{"formula": "10^18.75 cm⁻³ Na-doped SnS from growth at 350 °C and anion share 1", "xc": "HSE (33% exact exchange) defect energies in mass action", "log10 hole carrier concentration (cm-3)": 18.78, "log10 of the compensating charge concentration in cm⁻³": 12.6, "μ − μ_sat [eV]": -0.124}
{"formula": "aluminum-doped 4H-SiC with a doping concentration of 10^18.75 cm⁻³, grown at 1900 °C and anion share 1", "xc": "HSE06 defect energies in mass action", "log10 hole carrier concentration (cm-3)": 17.61, "log10 of the compensating charge concentration in cm⁻³": 13.72, "μ − μ_sat [eV]": -0.958}
{"formula": "GaAs with dopant densities of 10^20.6 cm⁻³ for Be and 10^19.7 cm⁻³ for Se after growth at 900 °C with anion share 0.65", "xc": "VASP (PBEsol with hybrid band edges)", "log10 hole carrier concentration (cm-3)": 20.25, "acceptor ionization energy [eV]": 0.0202, "log10 of the compensating charge concentration in cm⁻³": 19.9, "μ − μ_sat [eV]": 0.0146}
{"formula": "GaAs, doped with 10^20.7 cm⁻³ Zn, grown at 1000 °C with anion share 0.8", "xc": "HSE (33% exact exchange) defect energies in mass action", "log10 hole carrier concentration (cm-3)": 20.52, "log10 of the compensating charge concentration in cm⁻³": 20.12, "base-10 logarithm of the equilibrium solubility in cm⁻³": 20.21, "μ − μ_sat [eV]": 0.240}
{"formula": "10^17.5 cm⁻³ Mg-doped GaSe from growth at 700 °C and anion share 1", "xc": "Our DFT code (r2SCAN)", "log10 hole carrier concentration (cm-3)": 16.99, "acceptor ionization energy [eV]": 0.142, "base-10 logarithm of the equilibrium solubility in cm⁻³": 16.15, "μ − μ_sat [eV]": 0.383}
{"formula": "10^20.65 cm⁻³ Ta-doped WS2 from growth at 1100 °C and anion share 0.8", "xc": "HSE06 defect energies with mass action", "log10 hole carrier concentration (cm-3)": 20.65, "μ − μ_sat [eV]": -0.0743}